Simulation summary

Ba2PbHfO6 (space group P4/mmm)
functional: MACE-MPA-0 (machine-learned potential)
elastic constant C44: 66.84 GPa
VRH Poisson's ratio: 0.266
longitudinal wave speed cL in a polycrystal: 5.335 km s⁻¹
shear sound speed (polycrystalline): 3.012 km s⁻¹
θD from elastic constants: 399.3 K